r2SCAN meta-GGA gives Hg6SSe5 [R3] a stiffness matrix element C44 of 11.23 GPa, a Poisson's ratio (Voigt–Reuss–Hill average) of 0.378, a longitudinal wave velocity of the polycrystalline aggregate of 2.950 km s⁻¹, a transverse sound velocity v_t of the polycrystalline aggregate of 1.306 km s⁻¹ and an elastic Debye temperature θ_D of 142.9 K.

DFT (PBE) predicts that HfTi2Nb2N5 [R3m] (+1% uniaxial strain along [0001]) (remark: doubtful) has an average DOS within approximately ±0.2 eV of the Fermi level of 0.389 states/eV per atom.

DFT (PBEsol) gives SnGe2Si3N8 [C2/m] (+1.2% uniaxial strain along [100]) an energy difference ΔE with respect to the unstrained lattice of 1.932 meV atom⁻¹ and a uniaxial stress (tension positive) of 5.350 GPa.

r2SCAN meta-GGA gives Zn4Sn2SiGeN8 [#1] (-3% equibiaxial strain in (001)) a calculated bandgap energy of 1.7 eV.